DFT results

compound  case  functional  remark  segregation energy, E$_{seg}$ = E(segregated) − E(most stable site in bulk Cu) [eV]
interstitial S at the asymmetric 52.2° grain boundary (3 -4 0)/(2 -11 10) (Σ75) in fcc Cu  site ranked 33 of 62 from the most stable by a learned potential, 1.04 solute atoms per nm²  DFT-r2SCAN  not checked against measurements; the solute changed the boundary's structure  -0.56